compound; space group; method; surface energy per unit area [J m⁻²]
(001)-oriented elemental sulfur surface; Pnnm, #58; r2SCAN+rVV10; 0.14
(111)-oriented intermetallic SmFe4Al8 surface; I4/mmm, #139; DFT-r2SCAN; 1.75